Calculated properties

| formula | space group | system | functional | remark | surface energy per unit area [J m-2] |
|---|---|---|---|---|---|
| SnPd | #194 | (10-10) surface plane, 7.1 Å slab | HISS | doubtful: it includes the strain energy of another functional's geometry | 0.95 |
| Sr2SiO4 | Fddd | (001) surface, 9.7 Å film | GGA-PBEsol | - | 0.74 |
| In2Li3 | #166 | (10-11) surface plane, 11.7 Å slab | WC | doubtful: it includes the strain energy of another functional's geometry | 0.76 |
| Bi2Ti6N | #164 | (0001) surface plane, 4.8 Å slab | HISS | doubtful: it includes the strain energy of another functional's geometry | 1.58 |